First-principles data

rev-vdW-DF2//r²SCAN+rVV10 gives the reaction Pd(OH)* + Cl* + H2O(g) → Pd(OH)2* + HCl(g) at a top Pd atom (originally bonded to 4 Cl) on α-PdCl$_{2}$(110) surface (surface unit cell of 1.55 nm²) (remark: not checked against measurements) a reaction energy for uptake of the ligand of 0.74 eV.

PBEsol on HSE06 geometries gives a vacant O site next to a Hf substitutional on La in A-type lanthanum(III) oxide (charge -2, spin 3/2, on the O site with 4 La at a mean 2.39 Å, about C3v symmetry, nucleus: O with 5 La at 2.42 to 2.80 Å, 5.28 Å from the atom with the most spin, mean of 3 alike) (remark: the ground state is unsure) an isotropic hyperfine interaction with the oxygen-17 nucleus of 0.59 MHz, an anisotropic ¹⁷O hyperfine coupling constant b (A∥ = a + 2b) of 0.08 MHz, a ¹⁷O quadrupolar coupling constant C$_{Q}$ of 0.92 MHz and a Voronoi spin population of the atom of -0.002 electrons.

DD-PBE0 on HSE06 geometries gives a Pt substitutional on Ge in rutile germanium oxide (charge +1, spin 1/2, about D2h symmetry, nucleus: Ge with 6 O at 1.85 to 1.92 Å, 2.94 Å from the atom with the most spin, mean of 2 alike) (remark: the isotropic part lacks core polarization) an a$_{iso}$(⁷³Ge) of 1.97 MHz and a ⁷³Ge anisotropic hf coupling A$_{aniso}$ (A∥ = A$_{iso}$ + 2A_aniso) of -0.04 MHz.

HSE06-D3(BJ)//r²SCAN+rVV10 with a CCSD(T) cluster correction gives the etch step (*O)2SiF2 + HF(g) → (*O)SiF3 + *OH (HF breaking the Si-O back bond; once the site has reacted with 2 HF) on siloxane-terminated α-quartz SiO$_{2}$(0001), bare (1.44 nm² supercell) (remark: r2SCAN+rVV10 missed its lab check on barriers) a reaction barrier measured from the adsorbed initial state of 1.03 eV, a TS energy relative to isolated reactants of 0.82 eV and a reverse activation barrier of 1.06 eV.

PBEsol ΔSCF on r²SCAN geometries predicts that a Si substitutional on Ga next to an In substitutional on Ga in gallium mononitride (charge +1, atom: Si with 4 N at 1.76 to 1.79 Å, part of the defect) (remark: such values missed their lab check; the frozen core may make Si's shifts 10 to 20% too large) has a Si 2p XPS chemical shift vs. Si on the Ga site (q = +1) of -0.06 eV.

optB88-vdW//rev-vdW-DF2 predicts that CH3CCH adsorbed on Si/Ti-terminated Ti5Si3(0001) (remark: the same calculation in rev-vdW-DF2 missed its lab check on binding energies; the program warned about an electronic state) has an adsorption free energy in the harmonic approximation at 200 °C and 10 Pa of -2.81 eV, an adsorption free energy in the harmonic approximation at 300 °C and 10 Pa of -2.53 eV and an adsorption free energy in the harmonic approximation at 400 °C and 10 Pa of -2.25 eV.

HSE06 hybrid DFT gives a B-on-N antisite defect in h-boron nitride (at the measured lattice, charge -1, spin 1/2, about C3v symmetry, nucleus: B with 3 B at 1.57 Å, part of the defect and with the most spin) (remark: in a test radical the isotropic part was over 25% off the all-electron value) a smallest-magnitude ¹¹B A-tensor principal component of 1.33 MHz, a boron-11 HFC principal value (second largest in magnitude) of 1.33 MHz, a largest-magnitude principal value of the ¹¹B hyperfine tensor of 74.4 MHz and a core spin-polarisation contribution to the ¹¹B Fermi contact term of -29.1 MHz.

HSE06 ΔSCF gives an O atom (bonded to 2 O at 1.40 to 1.41 Å with an angle of 107°; bonded to the added O; 6.2 Å into the amorphous InGaZnO4 from the other interface) at interstitial O (charge +2; 6.2 Å into the amorphous InGaZnO4 from the interface) in a stack of amorphous SiO2 on amorphous InGaZnO4 (remark: atoms' shifts narrowly missed their lab check; one small model of the interface; includes a wider rearrangement of the stack; an unsure alignment; atoms move off their sites) an O 1s binding energy shift with respect to the same atom without the defect of 5.67 eV.

LDA + Kubo-Greenwood on PBEsol geometries gives randomly placed Sn atoms on Al sites in CuAl2 (I4/mcm) (24.8 per 100 lattice sites, or 37% of the Al sites, atoms at rest, averaged over directions) a ρ$_{res}$ of 11.1 μΩ cm and a specific residual resistivity of the defects ρ$_{0}$/c of 0.45 μΩ cm per % of sites.

RPBE//r²SCAN+rVV10 gives a neutral N atom on Si's site in clean Si(001)-2×1 at an in-plane strain of −1.5% (surface cell area 2.29 nm²) (remark: r2SCAN+rVV10 missed its lab check; includes a rearrangement of the surface) an E(top layer) − E(layer 9) of -2.06 eV, a ΔE$_{seg}$ (L9 → L3, trough site between dimer rows), <0 favourable of 0.00 eV, a ΔE(9→3) under a dimer row, negative when favorable of -1.28 eV, a segregation energy from layer 9 to layer 4 (between dimer rows), negative if favorable of -0.04 eV, an E$_{seg}$(9→4), site below a dimer row, negative = favourable of -1.35 eV and a ΔE(9→6), negative when favorable of -0.05 eV.

LAK on r²SCAN geometries gives an In atom (bonded to 6 O; 3.38 Å from the defect) at interstitial H (charge -1; as a hydroxyl; nearest metals In at 2.3 Å, In at 2.6 Å, In at 2.7 Å, In at 2.9 Å and In at 3.0 Å) in In$_{2}$O$_{3}$ in the amorphous phase (remark: such values missed their lab check, which had only other elements; a learned potential made the glass; metals trap two of the electrons, and in HSE06 such forms are almost never as stable as charge +1; includes a lasting rearrangement of the glass) a nuclear quadrupole interaction constant C_Q(¹¹⁵In) of 146 MHz.

HSE06 on r²SCAN geometries gives a Ga atom (bonded to 6 O; to 5 O without the defect; 2.45 Å from the defect) at interstitial H (charge +1; as a hydroxyl; nearest metals Zn at 2.3 Å, Ga at 2.5 Å, Zn at 2.5 Å, In at 2.7 Å and Ga at 2.9 Å) in amorphous phase of In-Ga-Zn-O with 2:1:2 cation stoichiometry (remark: such values missed their lab check; a learned potential made the glass) a C_Q(⁷¹Ga) of -12.7 MHz.

r²SCAN on r²SCAN+rVV10 geometries predicts that an unsupported ultrathin film of alpha-phase Ga$_{2}$O$_{3}$ (corundum, R-3c) consisting of 10 cation layers parallel to (11-20) (5.0 x 5.0 x 13.4 Å reference cell for hkl, uncovered surfaces) (remark: not checked against measurements) has a surface energy per unit area (mean of both faces) of 1.63 J/m^2, an energy relative to bulk β (C2/m) of 225.2 meV per cation, a parent-phase energy relative to β (C2/m) of 28.6 meV per cation and an unsigned vacuum potential jump ΔV$_{vac}$ between opposite faces of 0.00 eV.

r2SCAN meta-GGA gives a Fe substitutional on Ga in gallium(III) antimonide (q = -1, spin state 2S = 4) a Fe off-site displacement Δr of 0.01 Å.

B2GP-PLYP-D3(BJ)//ωB97X-D3(BJ) gives the gas-phase dissociative electron attachment e⁻ + Pt(OH)(dmap) → Pt(dmap) + OH⁻ (dmap: 1-dimethylamino-2-propoxo) (remark: not checked against measurements) a 0 K thermochemical limit for the reaction of 2.34 eV.

r²SCAN+rVV10 with HSE06 band edges predicts that a Mo interstitial in Ge$_{4}$SeS$_{3}$ (P-1) (ordered alloy) (remark: a lower state may be missing; less sure for a partly filled d or f shell; a charge may not be stable) has a (+3/+2) CTL above the VBM of 0.33 eV, a (+3/+2) CTL below the CBM of 1.28 eV, a (-2/-4) CTL above the VBM of 1.43 eV and a (-2/-4) CTL below the CBM of 0.19 eV.

r²SCAN+rVV10 with HSE06 band edges predicts that a Nb substitutional on Al in aluminium antimonide (growth conditions chosen to minimise the dopant's formation energy, chemical potentials of -0.81 eV (Nb) and -0.37 eV (Al) referenced to the elements) (remark: not checked against measurements) has an E$_{f}$(q = +1, E$_{F}$ = E$_{VBM}$) of 2.41 eV, an E$_{f}$(q = 0, E$_{F}$ = E$_{VBM}$) of 2.65 eV, an E$_{f}$(q = -1, E$_{F}$ = E$_{VBM}$) of 4.07 eV, an E$_{f}$(q = -2, E$_{F}$ = E$_{VBM}$) of 5.76 eV and an E$_{form}$ (E$_{F}$ at midgap) of 2.65 eV.

r2SCAN meta-GGA gives interstitial H near the interface of SiO2 on relaxed Si0.25Ge0.75(001) (0.4 Å into the Si0.25Ge0.75 from interface 1, bonded to 2 Si at charge +1, bonded to 1 Si at charge -1, Fermi level at the VBM of Si0.25Ge0.75, against H2 molecules) (remark: one site in one model; not checked against measurements) a ΔE$_{f}$, charge state +1 of 0.83 eV and a ΔE$_{f}$, charge state 0 of 1.34 eV.

G0W0@ωB97X-D3(BJ)//ωB97X-D3(BJ) gives gaseous BMe3(PH3) (name: trimethyl(phosphine)boron) a binding energy of occupied level 1, counted from the highest, with levels of like energy grouped of 10.2 eV, a binding energy of occupied level 2, counted from the highest, with levels of like energy grouped of 10.3 eV, a binding energy of occupied level 3, counted from the highest, with levels of like energy grouped of 12.6 eV, a binding energy of occupied level 4, counted from the highest, with levels of like energy grouped of 12.9 eV, a binding energy of occupied level 5, counted from the highest, with levels of like energy grouped of 13.7 eV and a binding energy of occupied level 6, counted from the highest, with levels of like energy grouped of 14.2 eV.

r2SCAN meta-GGA predicts that Re diffusing by the vacancy mechanism in tantalum disilicide (P6$_{2}$22) (on the Ta sublattice, in a pair with one Ta vacancy) (remark: not checked against measurements; an upper bound; activation energies built on it missed their lab check) has a migration energy along [001] of 5.97 eV, an upper bound on the barrier to 3D long-range migration, E$_{m}$ of 6.17 eV and a highest saddle-point energy for solute jumps, relative to the most stable solute–vacancy pair of 5.71 eV.

optB86b-vdW on r²SCAN geometries gives dissolved Ni in Nb$_{4}$N$_{3}$ (I4/mmm) (Δμ$_{i}$ ≤ 0 and vacancy E$_{f}$ ≥ 0 as the only bounds on the rich limits, no limits from other compounds) (remark: the same calculation in r2SCAN missed its lab check; this route is in doubt) an equilibrium activation energy for diffusion by the Nb vacancy mechanism, relative to its most stable site (Nb-rich limit) of 5.69 eV and a Q (V_Nb mechanism, equilibrium, N-rich, from the most stable site) of 2.98 eV.

PBEsol on r²SCAN geometries gives vanadium diffusing by the vacancy mechanism in zirconium boride (P6/mmm) (Zr sublattice, paired with V_Zr, rich limits at the elemental references or the onset of spontaneous vacancy formation, other compounds not considered) (remark: the same calculation in r2SCAN missed its lab check; may not be converged with the cell's size; diffusion in real samples may be far faster) a diffusion activation energy at the equilibrium vacancy concentration under Zr-rich conditions of 11.11 eV and a diffusion activation energy at the equilibrium vacancy concentration under B-rich conditions of 7.87 eV.

r2SCAN meta-GGA gives a free-standing 0.68 nm thick (112) film of niobium monoarsenide (I4$_{1}$md) (asymmetric slab of 6 atomic layers, ordered F adlayer of 3.2 atoms/nm² on the Nb-terminated top surface, T = 300 K, transport along [1-10]) (remark: not checked against measurements; magnetic here, unlike the bulk, perhaps spuriously; functionals differ widely on its moments; very sensitive to the Fermi level) a ballistic conductance per unit width at E − E$_{F}$ = -0.2 eV of 1.03 G₀/nm, a ballistic conductance per unit width at E − E$_{F}$ = -0.1 eV of 0.558 G₀/nm, a ballistic conductance per unit width at E − E$_{F}$ = +0.1 eV of 1.79 G₀/nm and a ballistic conductance per unit width at E − E$_{F}$ = +0.2 eV of 2.25 G₀/nm.

HSE06 hybrid DFT predicts that interstitial O near SiO$_{2}$ on the (0001) and (000-1) faces of 4H-SiC (3.1 Å into the amorphous SiO2 from interface 1, the Si face, (0001), of 4H-SiC against SiO2, bonded to 1 O + 1 Si at charge 0, bonded to 2 Si at charge -2, Fermi level at the VBM of 4H-SiC, against O2 molecules) (remark: one site in one model; not checked against measurements) has a ΔE$_{f}$, charge state 0 of 1.92 eV, a ΔE$_{f}$, charge state -1 of 3.57 eV and a ΔE$_{f}$, charge state -2 of 4.72 eV.

HSE06 hybrid DFT gives an O vacancy with added F near the HfO$_{2}$/Si(001) interface (interface 1 (upper Si(001) against HfO$_{2}$) + 6.5 Å into a-HfO$_{2}$) (remark: one site in one model; not checked against measurements) a detachment energy of fluorine as a free atom, with the charge state staying at +1 of 6.60 eV and an energy required to remove F as a free atom with E$_{F}$ at the bottom of the Si conduction band of 6.60 eV.

r2SCAN meta-GGA predicts that cleavage through a sheet of Ni on Ti sites in the (100) plane of titanium(III) nitride (Fm-3m) (2.79 Ni/nm² (1 per 4 in-plane primitive cells), charge-neutral cell, cleaved between planes 2.12 Å apart, Ti and N in the outermost layer of both faces) has a cleavage stress σ at an opening of 0.25 Å (unrelaxed) of 28.1 GPa, a cleavage stress σ at an opening of 0.38 Å (unrelaxed) of 30.4 GPa, a cleavage stress σ at an opening of 0.45 Å (unrelaxed) of 30.1 GPa, a cleavage stress σ at an opening of 0.65 Å (unrelaxed) of 26.6 GPa, a cleavage stress σ at an opening of 0.9 Å (unrelaxed) of 19.6 GPa and a cleavage stress σ at an opening of 1.4 Å (unrelaxed) of 9.09 GPa.

DFT (PBEsol) predicts that the band of the Ti-Cl stretch of Cl bonded to Ti (one mode per cell) at the reacting site after the step TiCl4 → TiCl3* + Cl* on pristine Rh(111) (1.0 nm² supercell) (remark: not checked against measurements; the product may have lower forms) has an infrared intensity per cell for polarization perpendicular to the surface of 33 km/mol.

HSE06-D3(BJ)//r²SCAN+rVV10 with a ωB97M-V cluster correction gives the etch step (*Si)2(*SiH)Si• + CH3Cl(g) → (*Si)2(*SiH)SiCl + CH3(g) (the dangling bond taking Cl from CH3Cl) on (2×1) Si(100) with one hydrogen atom chemisorbed on each atom of the surface dimers (1.18 nm² supercell) (remark: r2SCAN+rVV10 missed its lab check on barriers; semilocal DFT tends to lower or remove radicals' barriers) a reaction barrier measured from the adsorbed initial state of 0.61 eV, a TS energy relative to isolated reactants of 0.35 eV, a reverse activation energy relative to the adsorbed products of 0.97 eV and an effective barrier (largest energy rise from an earlier to a later state along the pathway, including desorption) of 0.61 eV.

r²SCAN+rVV10 predicts that the reaction HI(g) → I(surface) + 1/2 H2(g) on initially bare Ru(0001), after adsorbing 5.3 I per nm² (0.76 nm² cell) (remark: this method missed its lab check) has an avg. reaction energy, zero to current coverage of -2.75 eV.

r²SCAN on HSE06 geometries gives a Cl substitutional on C next to a C-on-Si antisite defect in 4H-carborundum (4H polytype, charge 0, spin 1/2, on the hexagonal site of C and the quasi-cubic site of Si, about Cs symmetry, nucleus: C with 4 Si at 1.83 to 1.91 Å, 1.83 Å from the atom with the most spin, mean of 2 alike) (remark: in a test radical the isotropic part was over 25% off the all-electron value) a carbon-13 contact hyperfine coupling of 27.1 MHz and a ¹³C anisotropic hyperfine parameter b (A∥ = a + 2b) of 2.20 MHz.

harmonic transition-state theory on RPBE//rev-vdW-DF2 predicts that the reaction N$_{2}$H$_{4}$* + Br* → NH$_{2}$NH* + HBr* on Mo(321) precovered with 6.3 Br per nm² (1.11 nm² surface supercell) (remark: the layer rearranges into a higher form than its reference, and a lower one may exist) has a log10 of the forward rate constant in s⁻¹ at 200 °C, per site at unit coverages of -5.5, a log10 of the forward rate constant in s⁻¹ at 300 °C, per site at unit coverages of -2.2, a log10 of the forward rate constant in s⁻¹ at 400 °C, per site at unit coverages of 0.1 and a log10 of the reverse rate constant in s⁻¹ at 300 °C, per site at unit coverages of 2.6.

rev-vdW-DF2//r²SCAN+rVV10 gives the reaction CoCl2* + PMe3(g) → CoCl2(PMe3)* at a top Co atom (originally bonded to 5 O) on bare CoO(100) (1.42 nm² cell) (remark: not checked against measurements; includes a rearrangement of the surface; its electronic state is in doubt) a reaction energy for uptake of the ligand of -1.53 eV.